{"formula": "La2ZrIrP2O2", "sg": "P-4m2", "xc": "r²SCAN", "mean atoms-in-molecules (AIM) basin volume for La [Å^3]": 19.6, "mean atoms-in-molecules (AIM) basin volume for Zr [Å^3]": 13.2, "mean atoms-in-molecules (AIM) basin volume for Ir [Å^3]": 23.5, "mean atoms-in-molecules (AIM) basin volume for P [Å^3]": 23.9, "mean atoms-in-molecules (AIM) basin volume for O [Å^3]": 13.3}
{"formula": "C12H17MnN3", "sg": "P-1", "xc": "r²SCAN+rVV10", "mean atoms-in-molecules (AIM) basin volume for N [Å^3]": 12.7, "mean atoms-in-molecules (AIM) basin volume for H [Å^3]": 7.0, "mean atoms-in-molecules (AIM) basin volume for Mn [Å^3]": 11.9, "mean atoms-in-molecules (AIM) basin volume for C [Å^3]": 9.1}
{"formula": "Ra3Si4P6", "sg": "P2_1/m", "xc": "r²SCAN+rVV10", "mean atoms-in-molecules (AIM) basin volume for Ra [Å^3]": 29.9, "mean atoms-in-molecules (AIM) basin volume for Si [Å^3]": 12.4, "mean atoms-in-molecules (AIM) basin volume for P [Å^3]": 31.3}
{"formula": "ordered Rb0.5Li0.5F", "sg": "C2/c", "xc": "r²SCAN", "mean atoms-in-molecules (AIM) basin volume for Rb [Å^3]": 25.0, "mean atoms-in-molecules (AIM) basin volume for Li [Å^3]": 2.8, "mean atoms-in-molecules (AIM) basin volume for F [Å^3]": 17.2}
{"formula": "Y5Ni2In", "sg": "I4/mcm", "xc": "r²SCAN", "mean atoms-in-molecules (AIM) basin volume for Y [Å^3]": 19.7, "mean atoms-in-molecules (AIM) basin volume for Ni [Å^3]": 27.9, "mean atoms-in-molecules (AIM) basin volume for In [Å^3]": 44.1}
{"formula": "AcH3F6", "sg": "R3m", "xc": "r²SCAN", "mean atoms-in-molecules (AIM) basin volume for Ac [Å^3]": 20.7, "mean atoms-in-molecules (AIM) basin volume for H [Å^3]": 0.9, "mean atoms-in-molecules (AIM) basin volume for F [Å^3]": 17.0}
{"formula": "TaNbNiPt", "sg": "P4mm", "xc": "r²SCAN", "mean atoms-in-molecules (AIM) basin volume for Ta [Å^3]": 15.0, "mean atoms-in-molecules (AIM) basin volume for Nb [Å^3]": 14.7, "mean atoms-in-molecules (AIM) basin volume for Ni [Å^3]": 13.1, "mean atoms-in-molecules (AIM) basin volume for Pt [Å^3]": 19.5}
{"formula": "CaNpVO6", "sg": "P2_1/c", "xc": "r²SCAN+U", "mean atoms-in-molecules (AIM) basin volume for Ca [Å^3]": 12.9, "mean atoms-in-molecules (AIM) basin volume for Np [Å^3]": 15.2, "mean atoms-in-molecules (AIM) basin volume for V [Å^3]": 7.0, "mean atoms-in-molecules (AIM) basin volume for O [Å^3]": 14.8}
{"formula": "Sm2Cr2C3", "sg": "C2/m", "xc": "r²SCAN", "mean atoms-in-molecules (AIM) basin volume for Sm [Å^3]": 17.9, "mean atoms-in-molecules (AIM) basin volume for Cr [Å^3]": 10.7, "mean atoms-in-molecules (AIM) basin volume for C [Å^3]": 13.9}
{"formula": "rhombohedral Ni3Se2", "sg": "R32", "xc": "r²SCAN", "mean atoms-in-molecules (AIM) basin volume for Ni [Å^3]": 11.8, "mean atoms-in-molecules (AIM) basin volume for Se [Å^3]": 19.4}
{"formula": "MgAg2Ga", "sg": "Fm-3m", "xc": "r²SCAN", "mean atoms-in-molecules (AIM) basin volume for Mg [Å^3]": 5.9, "mean atoms-in-molecules (AIM) basin volume for Ag [Å^3]": 22.2, "mean atoms-in-molecules (AIM) basin volume for Ga [Å^3]": 17.7}
{"formula": "La2Mn3FeSi4", "sg": "P-4m2", "xc": "r²SCAN", "mean atoms-in-molecules (AIM) basin volume for La [Å^3]": 21.0, "mean atoms-in-molecules (AIM) basin volume for Mn [Å^3]": 13.9, "mean atoms-in-molecules (AIM) basin volume for Fe [Å^3]": 14.7, "mean atoms-in-molecules (AIM) basin volume for Si [Å^3]": 20.3}
{"formula": "Ti2Pd3Sb", "sg": "C2/m", "xc": "r²SCAN", "mean atoms-in-molecules (AIM) basin volume for Ti [Å^3]": 10.7, "mean atoms-in-molecules (AIM) basin volume for Pd [Å^3]": 18.7, "mean atoms-in-molecules (AIM) basin volume for Sb [Å^3]": 20.7}
{"formula": "CsLuMnSe3", "sg": "Cmcm", "xc": "r²SCAN+rVV10", "mean atoms-in-molecules (AIM) basin volume for Cs [Å^3]": 37.3, "mean atoms-in-molecules (AIM) basin volume for Lu [Å^3]": 14.5, "mean atoms-in-molecules (AIM) basin volume for Mn [Å^3]": 14.0, "mean atoms-in-molecules (AIM) basin volume for Se [Å^3]": 36.5}
{"formula": "Y4AgZn3", "sg": "P4/mmm", "xc": "r²SCAN", "mean atoms-in-molecules (AIM) basin volume for Y [Å^3]": 17.5, "mean atoms-in-molecules (AIM) basin volume for Ag [Å^3]": 30.3, "mean atoms-in-molecules (AIM) basin volume for Zn [Å^3]": 27.7}
{"formula": "InAl2F9", "sg": "P321", "xc": "r²SCAN", "mean atoms-in-molecules (AIM) basin volume for In [Å^3]": 11.6, "mean atoms-in-molecules (AIM) basin volume for Al [Å^3]": 3.0, "mean atoms-in-molecules (AIM) basin volume for F [Å^3]": 14.2}
{"formula": "Y2NiSi", "sg": "Amm2", "xc": "r²SCAN", "mean atoms-in-molecules (AIM) basin volume for Y [Å^3]": 17.0, "mean atoms-in-molecules (AIM) basin volume for Ni [Å^3]": 24.5, "mean atoms-in-molecules (AIM) basin volume for Si [Å^3]": 27.1}
{"formula": "Li2PdI6", "sg": "P-31m", "xc": "r²SCAN+rVV10", "mean atoms-in-molecules (AIM) basin volume for Li [Å^3]": 3.9, "mean atoms-in-molecules (AIM) basin volume for Pd [Å^3]": 16.4, "mean atoms-in-molecules (AIM) basin volume for I [Å^3]": 44.3}
{"formula": "Ba3Al2ZrO8", "sg": "P-3m1", "xc": "r²SCAN", "mean atoms-in-molecules (AIM) basin volume for Ba [Å^3]": 23.4, "mean atoms-in-molecules (AIM) basin volume for Al [Å^3]": 3.5, "mean atoms-in-molecules (AIM) basin volume for Zr [Å^3]": 9.9, "mean atoms-in-molecules (AIM) basin volume for O [Å^3]": 15.8}
{"formula": "LaZnAl", "sg": "Ima2", "xc": "r²SCAN", "mean atoms-in-molecules (AIM) basin volume for La [Å^3]": 24.5, "mean atoms-in-molecules (AIM) basin volume for Zn [Å^3]": 22.2, "mean atoms-in-molecules (AIM) basin volume for Al [Å^3]": 22.5}
{"formula": "Sr2GaTaO6", "sg": "C2/m", "xc": "r²SCAN", "mean atoms-in-molecules (AIM) basin volume for Sr [Å^3]": 15.6, "mean atoms-in-molecules (AIM) basin volume for Ga [Å^3]": 6.7, "mean atoms-in-molecules (AIM) basin volume for Ta [Å^3]": 8.7, "mean atoms-in-molecules (AIM) basin volume for O [Å^3]": 12.7}
{"formula": "Sc3Ir2Ga", "sg": "P4/mmm", "xc": "r²SCAN", "mean atoms-in-molecules (AIM) basin volume for Sc [Å^3]": 10.2, "mean atoms-in-molecules (AIM) basin volume for Ir [Å^3]": 25.0, "mean atoms-in-molecules (AIM) basin volume for Ga [Å^3]": 22.9}
{"formula": "RaAc2MnS5", "sg": "I4/mcm", "xc": "r²SCAN+rVV10", "mean atoms-in-molecules (AIM) basin volume for Ra [Å^3]": 30.6, "mean atoms-in-molecules (AIM) basin volume for Mn [Å^3]": 13.1, "mean atoms-in-molecules (AIM) basin volume for Ac [Å^3]": 23.4, "mean atoms-in-molecules (AIM) basin volume for S [Å^3]": 29.3}
{"formula": "Ba2Pt4ZnAs3", "sg": "P-4m2", "xc": "r²SCAN", "mean atoms-in-molecules (AIM) basin volume for Ba [Å^3]": 23.6, "mean atoms-in-molecules (AIM) basin volume for Pt [Å^3]": 22.9, "mean atoms-in-molecules (AIM) basin volume for Zn [Å^3]": 13.6, "mean atoms-in-molecules (AIM) basin volume for As [Å^3]": 18.7}